| Crystal | Space group | Case | Theory | Remark | Result |
|---|---|---|---|---|---|
| Ga3Al2Bi3Sb2 | C2 | - | r2SCAN meta-GGA | - | atomic volume 30.9 A^3/atom |
| Hf1 Se1 Te1 | C2/m | under 2 GPa pressure | r2SCAN+D3(BJ) | - | lowest zone-centre optic mode frequency (negative when imaginary) 60.48 cm^-1 |
| Ga2 Ge2 Y1 | P-3m1 | same cell size and shape as YAl2Ge2 | vdW-DF2 | - | computed VBM–CBM gap 0.00 eV |
| cubic double perovskite Ba2LuBiO6 | - | - | OFR2 | - | atomic volume 15.4 A^3/atom |
| HfZrCo2Zn | Imm2 | - | OFR2 | - | atomic volume 15.1 A^3/atom |
| Au1 Cs1 F5 | C2/m | - | r2SCAN meta-GGA | without LO-TO splitting | highest Γ-point phonon frequency 601 cm^-1 |
| Ga1 Pd2 Sc1 | P4/mmm | - | SCAN | - | N(E) within ~0.2 eV of E_F 0.459 states/eV per atom; ⟨v_F⟩ 5.643 10⁵ m/s |
| K1 Na2 P1 S4 | I-42m | same cell size and shape as Na2TlPS4 | SG4 | without LO-TO splitting | highest Γ-point phonon frequency 536 cm^-1 |